Simulation summary

At the r²SCAN+rVV10//rev-vdW-DF2 level, dissociation of adsorbed AlHBr2 into adsorbed AlBr2 and an adsorbed H atom on Al-terminated γ-TiAl(110) (remark: this method puts whole depositions too far uphill; the slab's lower magnetic state isn't used) shows a reaction energy (each species adsorbed separately) of -0.48 eV.

At the RPBE//rev-vdW-DF2 level, Ti(NH2)Cl3* → Ti(HCl)(NH)Cl2* on N/Ti-terminated TiN(100) (remark: this method puts whole depositions too far uphill) shows a reaction energy (each species adsorbed separately) of 2.34 eV.

At the r²SCAN+rVV10 level, the reaction MoO2Cl2 → MoO2Cl* + Cl* at a full inhibitor layer of butanoic acid (bound by nPrCOOH → C4H7O* + O* + ½ H2; 3.9 per nm²), less one molecule per cell, on Mo (110), bare (1.54 nm² cell) (remark: not checked against measurements) shows a reaction energy (from the separated reactants to the adsorbed products) of -2.38 eV.

According to RPBE//rev-vdW-DF2, the elementary step Mo(N(CH3)2)(NH)* → Mo(NH)* + N(CH3)2* over β-Mo2N(001) with mixed Mo/N termination (remark: this method puts whole depositions too far uphill; the program warned about an electronic state) has a reaction energy (each species adsorbed separately) of 1.20 eV.

At the RPBE//rev-vdW-DF2 level, the reaction CH3N(CH3)CH2CHN(CH3)CH3* → CH3N(CH3)CH2CN(CH3)CH3* + H* on Al/Ni-terminated NiAl(110) (remark: not checked against measurements) shows a reaction energy (each species adsorbed separately) of 0.39 eV.

At the ωB97M-V//r²SCAN+rVV10 level, the reaction O-[C3H9Si]* + RuCp2 → O-Ru(C5H5)* + [C3H9Si]C5H5 (RuCp2 = bis(cyclopentadienyl)ruthenium) at a full inhibitor layer of (dimethylamino)trimethylsilane (bound by SiMe3(NMe2) + H* → SiC3H9* + C2H7N; 0.7 per nm²) on model SiOCH: methylated a-SiO2, 2.8 Si-CH3 nm⁻², 1.4 OH nm⁻² (1.45 nm² cell) (remark: not checked against measurements; one patch of a glass that a learned potential made; the slab may have a lower form) shows a reaction energy (from the separated reactants to the adsorbed products) of 2.66 eV and a reaction energy (from the separated reactants to the separated products) of 3.57 eV.

At the r²SCAN+rVV10 level, the reaction [C5H7O2]* + MoCl5 → Cl* + [C5H7O2]MoCl4 at a full inhibitor layer of acetylacetone (enol) (bound by Hacac + NH2* → C5H7O2* + NH3; 3.4 per nm²) on a-Si3N4 slab terminated by NH2 (4.3 nm⁻²) and NH (4.3 nm⁻²) (1.16 nm² cell) (remark: not checked against measurements; its edge-sharing tetrahedra may be unusually reactive; one patch of a glass that a learned potential made; the slab has a lower form) shows a reaction energy (from the separated reactants to the adsorbed products) of -0.19 eV and a reaction energy (from the separated reactants to the separated products) of -0.74 eV.

According to r²SCAN+rVV10//rev-vdW-DF2, *SiClF2 → *SiF2 + *Cl on the Co/Si-terminated CoSi(100) facet (remark: not checked against measurements; the slab's lower magnetic state isn't used) has a reaction energy (each species adsorbed separately) of 0.20 eV.

At the r²SCAN+rVV10 level, the reaction TiI4 → TiI3* + I* on Ru (0001), bare (1.01 nm² cell) (remark: not checked against measurements; other bonds change too) shows a reaction energy (from the separated reactants to the adsorbed products) of -6.61 eV.

At the r²SCAN+rVV10//rev-vdW-DF2 level, the conversion of adsorbed Rh(CH2CHCH2)(CO)2 and adsorbed hydrogen into adsorbed Rh(CO)2 and adsorbed CH3CHCH2 on Rh(111) (remark: this method puts whole depositions too far uphill; the slab's lower magnetic state isn't used) shows a reaction energy (each species adsorbed separately) of 0.16 eV.

At the RPBE//rev-vdW-DF2 level, SiH3N(CH3)2* ⟶ SiH2N(CH3)2* + H* at the Si-terminated (011) facet of RhSi (MnP structure type, lattice constants b < a < c) (remark: not checked against measurements) shows a reaction energy (each species adsorbed separately) of -0.83 eV.

At the optB88-vdW//rev-vdW-DF2 level, *BHCl2 → *BHCl + *Cl over Ir(111) (remark: not checked against measurements) shows a reaction energy (each species adsorbed separately) of -0.33 eV.

According to optB88-vdW//rev-vdW-DF2, the reaction NC(O)O* → NCO* + O* on Cu(111) (remark: not checked against measurements) has a reaction energy (each species adsorbed separately) of -0.88 eV.

At the rev-vdW-DF2 level, CHCHCH* dissociation to C2H2* + CH* on Si-terminated MoSi2(112) (tetragonal phase) (remark: not checked against measurements; the surface itself rearranges) shows a reaction energy (each species adsorbed separately) of -0.21 eV.

According to rev-vdW-DF2//r²SCAN+rVV10, the etch step *Pt + *Cl → PtCl(g) (the Pt is an adatom, and takes Cl from the terrace) on Pt(111) with 0.9 Cl per nm² on its terrace (1.07 nm² cell) (remark: not checked against measurements; its electronic state is in doubt; the open-shell product is less sure) has a reaction energy (to the separated products) of 3.69 eV, a desorption energy of the gaseous product of 4.14 eV and a desorption energy of the gaseous product (from its lowest adsorbed form found) of 4.37 eV.

At the optB88-vdW//rev-vdW-DF2 level, C2H4* dissociation to CH2CH* + H* on Si-terminated PtSi(011) (cell axes ordered b < a < c) (remark: not checked against measurements) shows a reaction energy (each species adsorbed separately) of 0.36 eV.